Computed values

* HfZrCu2 in P4/mmm: r2SCAN meta-GGA states at Fermi level with spin-orbit coupling 0.62 per eV per atom, cohesive energy with spin-orbit coupling 4.97 eV/atom
* HfPdAl in Pnma: r2SCAN meta-GGA states at Fermi level with spin-orbit coupling 0.56 per eV per atom
* Ti2IrGa in F-43m: r2SCAN meta-GGA states at Fermi level with spin-orbit coupling 0.47 per eV per atom
* Ca2Ag3AlSn4 in P-4m2: r2SCAN meta-GGA states at Fermi level with spin-orbit coupling 0.20 per eV per atom
* BaIn2Bi in Cmcm: r2SCAN+rVV10 states at Fermi level with spin-orbit coupling 0.40 per eV per atom
* MgPdPtGa in F-43m: r2SCAN meta-GGA states at Fermi level with spin-orbit coupling 0.39 per eV per atom
* WRh3Ir2 in Pmmn: r2SCAN meta-GGA states at Fermi level with spin-orbit coupling 0.93 per eV per atom, cohesive energy with spin-orbit coupling 6.21 eV/atom
* Y8Ga3Te4S in R-3m: r2SCAN+rVV10 states at Fermi level with spin-orbit coupling 0.42 per eV per atom
* Cs3Ce3SnSe8 in R-3m: r2SCAN+rVV10 states at Fermi level with spin-orbit coupling 0.89 per eV per atom
* Mg6Ag5Sn in Immm: r2SCAN meta-GGA states at Fermi level with spin-orbit coupling 0.26 per eV per atom
* Cu3Au2Ge in Cmmm: r2SCAN meta-GGA states at Fermi level with spin-orbit coupling 0.29 per eV per atom
* CsTl2Br4 in Cmcm: r2SCAN+rVV10 states at Fermi level with spin-orbit coupling 0.51 per eV per atom
* HoMgSn in I4/mmm: r2SCAN meta-GGA states at Fermi level with spin-orbit coupling 0.32 per eV per atom
* Mg2AgSn in P4/mmm: r2SCAN meta-GGA states at Fermi level with spin-orbit coupling 0.31 per eV per atom
* Sr2Ag3Sn5 in Ibam: r2SCAN meta-GGA states at Fermi level with spin-orbit coupling 0.22 per eV per atom
* MgHfRh4Zn2 in P4/mmm: r2SCAN meta-GGA states at Fermi level with spin-orbit coupling 0.35 per eV per atom, cohesive energy with spin-orbit coupling 4.68 eV/atom